DFT results

1. hexagonal Gd2O3 (space group P-3m1), +1.12% shear strain between [1-100] and [0001]: PBEsol maximum atom-resolved spin moment 6.839 μB, energy relative to the unstrained structure 0.427 meV atom⁻¹, τ_shear 0.884 GPa